TiMoAl6 (P4/mmm), -1% uniaxial strain along [001] by MACE-MPA-0 (machine-learned potential) → energy relative to the unstrained structure 1.247 meV/atom, applied uniaxial stress (σ > 0 for tension) -2.666 GPa
Sr2ZrTiO6 (Amm2), at 2 GPa by PET-OMat-S (machine-learned potential) → cell volume per atom 13.5 Å³/atom